Simulation summary

crystal, symmetry, system, method, formation energy from the elements [eV atom⁻¹], experiment
SrBi4O8, "P-1, triclinic", -, r²SCAN, -1.38, -
UNi2Ge2, "I4/mmm, tetragonal", -, r²SCAN, -0.52, -
GaHf23N12, "Pmm2, orthorhombic", -, PBEsol, -1.26, -
Nd4PTe3, Cmmm, -, r²SCAN, -1.76, -
Sc5N4, "C2/m, monoclinic", -, r²SCAN, -1.95, -
Sc2Mo3Ge4, "Pnma, orthorhombic", -, r²SCAN, -0.57, -
SrCuScSe3, "Cmcm, orthorhombic", -, r²SCAN, -1.69, -
DyNi3As2, "C2/m, monoclinic", -, r²SCAN, -0.77, -
Fe2Pd6Cu, "Fmmm, orthorhombic", -, r²SCAN, -0.16, -
Ba9Ca17PdO27, "P3m1, trigonal", -, PBEsol, -2.70, -
Hf3AlN, "Cmcm, orthorhombic", -, r²SCAN, -1.05, -
hexagonal tantalum diboride, -, -, r²SCAN, -0.68, "formation enthalpy = -52 kcal/mol, or -0.752 eV/atom (hexagonal)"
ScCu5, "F-43m, cubic", -, r²SCAN, -0.17, -
AlB31N32, "Imm2, orthorhombic", -, HSE06+D3, -1.30, -
CeNiPb, "Pnma, orthorhombic", -, r²SCAN, -0.45, -
CaSiN, "P-3m1, trigonal", -, r²SCAN, -0.93, -
Cd2GeO4 (cadmium orthogermanate), "Pnma, orthorhombic", -, r²SCAN, -1.50, -
SrCoSi, "P4/nmm, tetragonal", NM calculation, r²SCAN, -0.42, -
half-Heusler MgCuBi, F-43m, -, PBEsol, -0.13, -
Al32B, "Pm-3m, cubic", NM calculation, r²SCAN, 0.04, -
W2Al, "I4/mmm, tetragonal", -, r²SCAN, 0.01, -
CeIn2Bi, "P4/mmm, tetragonal", -, r²SCAN, -0.57, -
LiAsO3 (lithium metaarsenate), "R3c, rhombohedral", -, r²SCAN, -1.57, -
Ba3V2O7, "I4/mmm, tetragonal", -, HSE06, -2.82, -
Ba3Bi2O6, I4/mmm, -, r²SCAN, -2.18, -
PbSc2S4, "Pnma, orthorhombic", -, r²SCAN+rVV10, -1.79, -
Cu8Ti15SiO40, "P1, triclinic", -, HSE06, -2.50, -
La3VO6, "Cmc21, orthorhombic", -, HSE06, -3.34, -
BaCu2Sb2, "P4/nmm, tetragonal", -, r²SCAN+rVV10, -0.56, -
NiRh3Cd2, "R-3m, rhombohedral", -, r²SCAN, 0.01, -
Sr3(BO3)P, "P63/mmc, hexagonal", -, r²SCAN, -2.57, -
KZn2(BO3)Cl2, "R32, rhombohedral", -, HSE06, -1.97, -